r²SCAN run on fluorine substituting for oxygen in amorphous InGaZnO4 with a low density of 5.24 g/cm³, charge +1, as a fluoride ion, with F bonded to Ga at 1.83 Å, Zn at 2.12 Å (remark: a learned potential made the glass) finished: maximum harmonic wavenumber ν̃_max of the defect atoms, host held fixed = 484 cm-1, net Bader charge of that fluorine atom = -0.78 e
r²SCAN run on CdS [P63mc], slip by 1/3[-12-10] on (10-10), between atomic planes 2.40 Å apart finished: magnitude of the slip vector = 4.164 Å
scalar-relativistic PBE0 run on isolated Mg⁰–K⁰ atom pair, lowest electronic state found, head-on collision, by centre-of-mass energy (remark: not checked against measurements) finished: distance of closest approach at 1000 eV = 0.4146 Å, distance of closest approach at 3000 eV = 0.2513 Å
r2SCAN on r2SCAN+rVV10 geometries run on α-cristobalite SiO2 (101) with silanol number α_OH = 4.9 nm⁻² (single silanols), Mg atom (in C5H5Mg; bonded to 5 C, and to 2 O of the surface) of the adsorbed product of the step O-H* + MgCp2 → O-Mg(C5H5)* + CpH, coverage 0.61 per nm² (remark: the product may have lower forms) finished: Bader charge on Mg in the ground state = 1.67 e, Bader charge on Mg in the core-hole state, including the charge of the hole = 2.21 e, change in adsorbate Bader electron population from the ground state to the core-hole state (overestimates electron transfer) = 0.18